Computed values

Compound; Symmetry; Method; Energy of formation [eV/atom]; experiment
MnTl3Rb3Cl8; No. 166; r2SCAN+U+rVV10; -1.65; -
In2PdBa3; No. 15; r2SCAN meta-GGA; -0.54; -
AlCo6Sc12; No. 204; r2SCAN meta-GGA; -0.19; -
Ca6CuAg3; P21/m; r2SCAN meta-GGA; -0.15; -
BaF2; P-62m; r2SCAN meta-GGA; -4.16; BaF2 (Fm-3m): formation enthalpy -287.7 kcal/mol, or -4.1586 eV/atom
CuPbF5; No. 15; r2SCAN meta-GGA; -2.05; -
BiLiO3; No. 56; r2SCAN meta-GGA; -1.34; -
GaNb2; No. 140; r2SCAN meta-GGA; -0.34; -
In3AgCa4; No. 123; r2SCAN meta-GGA; -0.50; -
AlTh3C3; No. 123; r2SCAN meta-GGA; -0.45; -
In3Pt2La; No. 191; r2SCAN meta-GGA; -0.73; -
Ga2Ag3Mg3; No. 189; r2SCAN meta-GGA; -0.11; -
AlMoV14; No. 123; r2SCAN meta-GGA; -0.06; -
AlYGe; No. 187; r2SCAN meta-GGA; -0.68; -
PdFe2P; No. 63; r2SCAN meta-GGA; -0.26; -
NpRh2K2S6; No. 12; r2SCAN meta-GGA; -1.24; -
Pu2KRb2O7; No. 139; r2SCAN meta-GGA; -2.55; -
NdFe4B4; P42/n; r2SCAN meta-GGA; -0.30; -
CrUC2; No. 62; r2SCAN meta-GGA; -0.21; -
Mg3Pd2Ag3; P-62m; r2SCAN meta-GGA; -0.35; -
MnCo5; C2/m; r2SCAN meta-GGA; -0.07; -
In2Hf4CN; No. 164; r2SCAN meta-GGA; -0.97; -
Al4GaIn3Ba2; No. 115; r2SCAN meta-GGA; -0.37; -
Ir2Y3Si2; No. 57; r2SCAN meta-GGA; -1.06; -